First-principles data

Task: estimate the PBEsol ΔSCF on r2SCAN+rVV10 geometries result for a Si atom (bonded to 2 C and 2 Cl) of intact adsorbed SiMe2Cl2 on Si(100)-p(2×2) (clean, buckled dimers) (coverage 0.85 per nm²) (remark: not checked against measurements; at best metastable, as a reacted form is lower; less sure, as electrons probably drifted into a level that the hole pulls down).
Answer: core-level Si 2p3/2 binding-energy shift (relative to Si bonded to 2 C and 2 Cl in gaseous SiMe2Cl2) -0.46 eV

Task: estimate the r2SCAN ΔSCF on r2SCAN+rVV10 geometries result for a Si atom (bonded to 3 H and Cl) of intact adsorbed SiH3Cl on O-precovered Ru(0001) (0.25 ML, hcp sites, 2×2) (coverage 0.99 per nm²) (remark: not checked against measurements; at best metastable, as a reacted form is lower).
Answer: Si 2p3/2 binding energy plus the adsorbate-free surface's work function, minus the 2p3/2 binding energy of Si bonded to 3 H and Cl in gaseous SiH<sub>3</sub>Cl -1.44 eV, initial-state part of the Si 2p3/2 shift (relative to Si bonded to 3 H and Cl in gaseous SiH3Cl, after adding the adsorbate-free surface's work function) 0.95 eV and final-state (screening) part of the Si 2p3/2 shift (relative to Si bonded to 3 H and Cl in gaseous SiH3Cl, after adding the adsorbate-free surface's work function) -2.39 eV

Q: What does HSE06 ΔSCF on r2SCAN+rVV10 geometries give for a Si atom (in C5H13O2Si; bonded to 2 O and C, and to O of the surface) of the adsorbed product of the step O-H* + Si(nPr)(OMe)3 → O-Si(nPr)(OMe)2* + MeOH on amorphous SiO2 with 4.1 OH per nm² (coverage 0.69 per nm²) (remark: not checked against measurements; one small patch, and a learned potential made the glass; the surface is metastable, as it has a lower form; the product may have lower forms)?
A: The core-level Si 2p3/2 binding-energy shift (relative to Si bonded to 3 O and C in gaseous Si(nPr)(OMe)3) is 0.97 eV.

Q: What does PBEsol ΔSCF on r2SCAN+rVV10 geometries give for a Si atom (bonded to C and 3 Cl, and to Si of the surface) of intact adsorbed SiMeCl3 on bare Pnma-NiSi(010) (shortest cell edge along b) (coverage 0.89 per nm²) (remark: not checked against measurements; the thin slab distorts; the surface is metastable, as it has a lower form; at best metastable, as a reacted form is lower)?
A: The core-level Si 2p3/2 binding-energy shift (relative to Si bonded to C and 3 Cl in gaseous SiMeCl3, after adding the adsorbate-free surface's work function) is -2.93 eV.